DFT results

Task: estimate the r²SCAN result for Na2AgAs (Cmcm).
Answer: per-axis rms displacement of Na atoms from equilibrium at 0 K 0.077 Å, per-axis rms displacement of Ag atoms from equilibrium at 0 K 0.046 Å and per-axis rms displacement of As atoms from equilibrium at 0 K 0.047 Å

Task: estimate the r²SCAN result for rhombohedral BiO<sub>3</sub>Zn (R3, #146).
Answer: per-axis rms displacement of Bi atoms from equilibrium at 0 K 0.031 Å, per-axis rms displacement of Zn atoms from equilibrium at 0 K 0.045 Å and per-axis rms displacement of O atoms from equilibrium at 0 K 0.060 Å

Q: What does r²SCAN give for tetragonal B<sub>2</sub>Co<sub>2</sub>Tb (I4/mmm, #139)?
A: The per-axis rms displacement of Tb atoms from equilibrium at 0 K is 0.032 Å, the per-axis rms displacement of Co atoms from equilibrium at 0 K is 0.035 Å and the per-axis rms displacement of B atoms from equilibrium at 0 K is 0.058 Å.

Task: estimate the r2SCAN+rVV10 result for tetragonal AlInMgTe<sub>4</sub> (I-4, #82).
Answer: per-axis rms displacement of Mg atoms from equilibrium at 0 K 0.063 Å, per-axis rms displacement of In atoms from equilibrium at 0 K 0.044 Å, per-axis rms displacement of Al atoms from equilibrium at 0 K 0.055 Å and per-axis rms displacement of Te atoms from equilibrium at 0 K 0.043 Å